First-principles data

Compound & Space group & Case & experiment & Theory & Remark & CBM effective mass [mₑ] \\
\hline
half-Heusler TaFeSb & - & - & - & PBEsol & - & 0.34 \\
rock-salt SrTe & Fm-3m, #225 & -0.8% biaxial strain in the (001) plane & - & PBEsol & doubtful & 0.33 \\
tetragonal Al3PSb2 & I-4m2, #119 & +1.12% shear strain between [001] and [100] & - & PBEsol & - & 0.18 \\
cubic BAs & F-43m, #216 & +1.5% biaxial strain in the (001) plane & - & PBE+D4 & - & 0.30 \\
rock-salt LiCl & Fm-3m, #225 & at 6 GPa & - & r2SCAN & - & 0.41 \\
tetragonal indium aluminum phosphide (InAlP2) & P-4m2, #115 & +2.4% biaxial strain in the (100) plane & - & PBEsol & - & 0.14 \\
zinc selenide (ZnSe) & - & on the lattice of ZnS & unstrained ZnSe (cubic, F-43m): electron mass 0.16 m_e & revPBE & - & 0.13 \\
rhombohedral potassium lanthanum telluride (KLaTe2) & R-3m, #166 & - & - & LDA & - & 0.54 \\
rock-salt BaO & Fm-3m & - & BaO (phase not stated): electron mass 0.59 m_e (600 K, Hall mobility) & PBE & - & 0.51 \\
cubic BaF2 & Fm-3m, #225 & -1.5% uniaxial strain along [110] & - & PBE & - & 0.48 \\
TiSi2C3 & I-4m2 & +3% biaxial strain in the (001) plane & - & GLLB-SC & doubtful & 0.33 \\
rhombohedral MgCN2 & R-3m, #166 & - & - & LDA & - & 0.88 \\
tetragonal indium aluminum phosphide (InAl2P3) & I-4m2, #119 & - & - & SCAN & - & 0.33 \\
γ-Mg2SiO4 & - & +0.8% uniaxial strain along [001] & - & LAK & - & 0.40 \\
MgO & Fm-3m & +4.5% shear strain between [001] and [110] & - & PBE+D4 & - & 0.35 \\
cubic diamond (C) & - & +1.6% biaxial strain in the (001) plane, other dimensions held & unstrained C (diamond, Fd-3m): electron mass 0.386 m_e (single crystal, conductivity, time-resolved cyclotron resonance) & WC & - & 0.39 \\